{"formula": "orthorhombic ordered Mg0.5Cd0.5S0.75Se0.25", "sg": "Cmmm", "case": "biaxial ε∥ = +2%, (010) plane", "xc": "PET-OMAD-S (machine-learned potential)", "lowest optical-branch frequency at the BZ center (negative for an imaginary mode) [cm-1]": 43.57}
{"formula": "orthorhombic ordered In0.4Ga0.2Al0.4As", "sg": "Imm2", "xc": "PET-OMat-S (machine-learned potential)", "lowest optical-branch frequency at the BZ center (negative for an imaginary mode) [cm-1]": 49.40}